Calculations on BiSnAu2In (space group C2/m, no. 12) with DFT-PBEsol yield a lowest zone-center optical phonon frequency (negative if imaginary) of 17.27 cm^-1.